Simulation summary

crystal; space group; system; functional; remark; result; measured
monoclinic (P21/c) HfO2 with Al on 3.12% of cation sites and F on 1.56% of anion sites; -; σ = 0, single SQS configuration, Hf31AlO63F; DFT (LDA); not checked against measurements; "shortest pseudocubic lattice parameter 5.044 angstrom; intermediate pseudocubic lattice constant 5.123 angstrom; long-axis lattice parameter of the pseudocubic cell 5.223 angstrom"; -
Ru(C2H5)Cl3(a) → RuCl3(a) + C2H5(a) on the ruthenium (0001) surface; -; -; rev-vdW-DF2; further bonds break past the saddle; "length of the breaking Ru-C bond in the transition state 2.82 angstrom; rigid-slab imaginary frequency at the first-order saddle point, given as a positive number 210 cm-1; net QTAIM charge on the adsorbate in the transition state -1.09 e; ZPVE correction to the forward barrier height -0.09 eV"; -
PH3 adsorbed on Al/Ir-terminated IrAl(110); -; -; RPBE//rev-vdW-DF2; the same calculation in rev-vdW-DF2 missed its lab check on binding energies; "ΔG_ads (harmonic approximation, 200 °C, 10 Pa) -0.10 eV; ΔG_ads (harmonic approximation, 300 °C, 10 Pa) 0.13 eV; ΔG_ads (harmonic approximation, 400 °C, 10 Pa) 0.36 eV"; -
Ir thermal ALD on Ir(111) with Ir(C2H4)2(acac) as precursor and N2H4 as co-reactant; -; doses: 10 Pa for 2 s then 100 Pa for 10 s, with 5 s purges, acac: acetylacetonate; a mean-field microkinetic model on r2SCAN+rVV10//rev-vdW-DF2 (worse than guessing on published processes); "this model missed its lab check; the model has no sink for the precursor's carbon, so any that stays limits growth; no sign that the precursor is stable"; highest temperature of the ALD window, scanned from 50 to 400 °C 400 °C; -
the aqueous equilibrium [Co(H2O)6]²⁺ + C2H3O3⁻ ⇌ [Co(C2H3O3)(H2O)4]⁺ + 2 H2O; -; ligand, in any protonation state: glycolate; ωB97M-V/SMD//B3LYP-D4 with no outer waters; "this method missed its lab check; the method's mean absolute error on like measurements is 8.1 log units"; "log10 K_assoc at T = 25 °C 6.1; standard-state reaction Gibbs free energy (25 °C) -34.9 kJ mol⁻¹"; -
MoCl* on Mo(110); -; -; rev-vdW-DF2; -; "minimum Mo(ads)-Mo(surf) bond distance 2.40 angstrom; minimum bond length from adsorbed-species chlorine to surface molybdenum 2.52 angstrom; length of the Mo–Cl bond in the adsorbed state 2.46 angstrom"; -
beta-Si3N4; -; Ti_Si center, charge -2, spin 1, about Cs symmetry, nucleus: Ti with 5 N at 1.96 to 2.67 Å, part of the defect and with the most spin; PBEsol on HSE06 geometries; "not checked against measurements; the sign means little, as η is near 1"; ⁴⁷Ti quadrupolar coupling constant -27.3 MHz; -
N on O's site in amorphous InGaZnO4 (cooled at 3 K/ps); -; at an O site originally bonded to Zn at 1.99 Å, In at 2.03 Å, In at 2.05 Å, Fermi level at the conduction band minimum, against ½N2 and ½O2; DFT-HSE06; "a learned potential made the glass; not checked against measurements, and a related check on crystals missed; a single hole may be bound too weakly; one site in one model"; charged-state formation energy (q = 0) 4.64 eV; -
gas-phase dissociative ionization e⁻ + BeMe2 → BeMe⁺ + CH3 + 2 e⁻; -; -; PBE0-D3(BJ)//ωB97X-D3(BJ); not checked against measurements; thermochemical onset at 0 K 11.78 eV; -
a Si dangling bond (backed by three Si) near the interface of HfSiO4 on Si(001); -; 0.6 Å into the Si from interface 1, the upper (001) face of Si against HfSiO4, total charge 0, reaction: Si-H → bare Si + H in a nearby bond; DFT-HSE06; "one path at one site in one model; this method missed its lab check"; "ΔE‡ (forward) 2.54 eV; reverse barrier 0.99 eV; ΔE_rxn 1.55 eV"; -
gaseous GaCl2(NMe2); -; name: dichloro(dimethylamido)gallium; ωB97M-V//ωB97X-D3(BJ); -; "N 2p AO contribution to the ionized MO (vertical ionization) 70 %; H 1s AO contribution to the ionized MO (vertical ionization) 17 %; r_rms of the orbital vacated on vertical ionisation 1.6 angstrom"; -
wurtzite ZnO(0001), hydroxylated (5.6 bridging OH nm⁻²), after HCl uptake of 7.4 nm⁻²; -; surface area of 1.08 nm² per cell; r2SCAN+rVV10; "a rebuilt layer, which a real surface needn't reach; from a provisional projection; the polar slab has an unscreened field"; "average O-Zn back-bond ICOHP before surface modification (bonds that stay intact, surface O that receives 1 added H) -2.04 eV; bond-averaged ICOHP for intact back bonds from surface O with 1 added H to neighboring Zn, after modification -1.62 eV"; -
the gas-phase dissociative ionization e⁻ + BH2(NHtBu) → BH(NHtBu) + H⁺ + 2 e⁻; -; -; B2GP-PLYP-D3(BJ)//ωB97X-D3(BJ); not checked against measurements; thermochemical onset at 0 K 17.99 eV; -
isolated system of one neutral carbon atom and one neutral technetium atom; -; lowest-lying state found, measured from the free-atom dissociation limit; scalar-relativistic ωB97M-V; not checked against measurements; "E_int at R = 0.45 Å 729.4 eV; E_int at R = 0.5 Å 540.1 eV; E_int at R = 0.6 Å 308.4 eV; E_int at R = 0.7 Å 177.2 eV; E_int at R = 0.8 Å 100.3 eV; E_int at R = 0.9 Å 54.27 eV"; -
gas-phase abstraction Ir(acac)(cod) + OH → Ir(cyclo[CH2CH2CHCHCH2CHCHCH])(acac) + H2O; -; acac: acetylacetonate, cod: 1,5-cyclooctadiene; transition-state theory with Eckart tunneling on r2SCAN-D4//ωB97X-D3(BJ); "not checked against measurements; overstated, as the saddle lies below the reactants"; "log₁₀[k∞(100 °C)/(cm³ molec⁻¹ s⁻¹)] -9.3; log₁₀[k∞(200 °C)/(cm³ molec⁻¹ s⁻¹)] -9.3; log₁₀[k∞(300 °C)/(cm³ molec⁻¹ s⁻¹)] -9.5; log₁₀[k∞(400 °C)/(cm³ molec⁻¹ s⁻¹)] -9.8"; -
NbSi2; P6222; off-center P on Nb's site; r2SCAN + defect scattering theory; not checked against measurements; "direction-averaged residual resistivity per atomic percent in the dilute limit 65.8 μΩ cm per at.%; a-axis residual resistivity per atomic percent in the dilute limit 84.2 μΩ cm per at.%; specific residual resistivity along the c axis (dilute limit) 28.9 μΩ cm per at.%"; -
V2GeC MAX phase; -; -; DFT-r2SCAN; -; "lattice parameter a 3.001 angstrom; unit-cell parameter c 12.033 angstrom"; a = 3, c = 12.25 Å (MAX phase)
organosilicate glass (SiCOH) with CH3/Si = 1 (Si22C22O33H66 model); -; one H2 molecule, at rest in the deepest energy well of a single cell, centered 2.46 Å from the closest atom of the undisturbed matrix, with a closest H–H contact of 2.63 Å; r2SCAN+rVV10; the glass is a bond-switching model; "net molecular charge (Bader) 0.00 e; guest molecule bond length 0.746 angstrom; largest shift in position of a host atom 1.78 angstrom; ΔE_strain of the amorphous host 0.01 eV"; -
free-standing Hf0.5Zr0.5O2 slab (parent phase: polar orthorhombic Pca21, orientation: (001), cation layers: 6); -; slab with 1 HF taken up per side in a 26 Å² cell, c as the polar axis, Hf planes alternating with Zr planes, positive/negative faces defined as cut; r2SCAN+rVV10; "not checked against measurements; the film left that phase as it relaxed, and what it became depends on the search"; "deviation of the cation interplanar spacing d_1,2 from its bulk value (planes indexed from the surface with positive polarization charge) -8.7 %; deviation of the cation interplanar spacing d_2,3 from its bulk value (planes indexed from the surface with positive polarization charge) 12.0 %; deviation of the cation interplanar spacing d_3,4 from its bulk value (planes indexed from the surface with positive polarization charge) -8.9 %; deviation of the cation interplanar spacing d_4,5 from its bulk value (planes indexed from the surface with positive polarization charge) 12.0 %; deviation of the cation interplanar spacing d_5,6 from its bulk value (planes indexed from the surface with positive polarization charge) -8.7 %"; -
reaction AlH(CH3CH(CH3)O)* → Al(CH3CH(CH3)O)* + H* on Al-terminated γ-TiAl(110); -; -; harmonic transition-state theory on r2SCAN+rVV10//rev-vdW-DF2; "the same calculation in rev-vdW-DF2 missed its lab check on barriers; the slab's lower magnetic state isn't used"; "decadic logarithm of the forward rate coefficient in s⁻¹ at 200 °C 7.8; decadic logarithm of the forward rate coefficient in s⁻¹ at 300 °C 8.7; decadic logarithm of the forward rate coefficient in s⁻¹ at 400 °C 9.3; log₁₀(k_−1/s⁻¹), reverse step, per site with θ = 1 for each reacting adsorbate, T = 300 °C 7.6"; -
gaseous GaMe(dmae); -; name: (2-dimethylaminoethoxo)(methyl)gallium; ωB97M-V//ωB97X-D3(BJ); -; "weight of Ga-centered 4p orbitals in the relaxed anion's excess-electron orbital 34 %; weight of Ga-centered 4s orbitals in the relaxed anion's excess-electron orbital 31 %; weight of C-centered 2p orbitals in the relaxed anion's excess-electron orbital 18 %; weight of O-centered 2p orbitals in the relaxed anion's excess-electron orbital 5 %; weight of C-centered 2s orbitals in the relaxed anion's excess-electron orbital 4 %; portion of the geometry-optimised anion's extra-electron orbital falling outside the shells occupied in the free atoms 5 %"; -
dissociation of adsorbed SiClI2 into SiI2* and Cl* on Si-terminated t-WSi2(112) (tetragonal); -; -; harmonic transition-state theory on optB88-vdW//rev-vdW-DF2; "the same calculation in rev-vdW-DF2 missed its lab check on barriers; no saddle was found on the path"; "decadic logarithm of the forward rate coefficient in s⁻¹ at 200 °C 9.9; decadic logarithm of the forward rate coefficient in s⁻¹ at 300 °C 10.5; decadic logarithm of the forward rate coefficient in s⁻¹ at 400 °C 11.0"; -
monoclinic HfO2; P21/c; interstitial C, charge +3, spin 1/2, about C1 symmetry, nucleus: Hf with 7 O at 2.03 to 2.23 Å and 1 C at 2.62 Å, 2.62 Å from the atom with the most spin; PBEsol on HSE06 geometries; "this charge is never the stable one; the isotropic part lacks core polarization"; "isotropic component of the ¹⁷⁷Hf hyperfine tensor 16.6 MHz; b(¹⁷⁷Hf) in A∥ = a + 2b -0.62 MHz"; -
C in place of one Al atom 5.8 Å below the Al-terminated RuAl(100) surface; -; C relaxes off the site; rev-vdW-DF2; this method missed its lab check on pure metals; substitutional defect formation energy (μ_C from gaseous CH4 minus 2 H2, μ_Al from bulk solid Al) 4.81 eV; -
acidic hydrolysis of SiH3-F with H3O⁺ in aqueous solution (Si–F bond scission); -; 1 M etchant, 3 more waters treated explicitly, associative channel; r2SCAN-D4/SMD//B3LYP-D4; "this method missed its lab check; no saddle was found, so a constrained structure stands in for it; probably too high, as the hydronium must stay beside the bond"; activation free energy from the separated reactants to the first transition state (Si–O bond formation) at 25 °C 50.7 kJ mol⁻¹; -
cubic diamond (C); -; Pt_C center, q = -1, 3 unpaired spins; PBEsol (partly with r2SCAN force constants) + T-matrix; "not checked against measurements; leaves out scattering by the defect's spin or reorientation; from a small supercell, whose images affect the defect strongly"; phonon frequency at the scattering resonance 4.6 THz; -
clean tungsten (110) surface; -; "reaction MoO2Cl2 → MoO2Cl* + Cl* at a full inhibitor layer of acetic acid (bound by AcOH → C2H3O2* + ½ H2; 7.4 per nm²), A = 1.48 nm² per cell"; r2SCAN+rVV10; "not checked against measurements; from a constrained structure, not a true saddle; the adsorbed precursor is ionized, so this holds only at about one per cell; the inhibitors move aside, over an unknown barrier"; activation barrier from the adsorbed state 1.58 eV; -
Ti3B4; Immm, No. 71; -; r2SCAN+rVV10//rev-vdW-DF2; not checked against measurements; formation energy -1.02 eV per atom; -
PH* → H* + P* step on Si-terminated RhSi(011), a MnP-type structure indexed with b < a < c; -; -; r2SCAN+rVV10//rev-vdW-DF2; the same calculation in rev-vdW-DF2 missed its lab check; transition-state energy relative to the adsorbed reactant 0.44 eV; -
Cu; Fm-3m, No. 225; coherent twin interface on the (111) plane, stretched by 3% perpendicular to the plane, with the work term for that constant stress included; RPBE on r2SCAN geometries; not checked against measurements; planar fault energy 15.5 mJ/m²; -
Al(N(CH3)2)3/CoAl(110) (Al/Co-terminated); -; -; optB88-vdW//rev-vdW-DF2; the same calculation in rev-vdW-DF2 missed its lab check; "energy of adsorption (negative = exothermic) -2.67 eV; formation energy relative to Al(s), CH4(g), NH3(g) and H2(g) 1.96 eV"; -
gaseous BMe2(AsH3)⁻; -; singlet, rearranged, anion of: (arsine)dimethylboron; ωB97X-D3(BJ); -; "d_min(B–C) 1.633 angstrom; B–As interatomic distance 2.123 angstrom"; -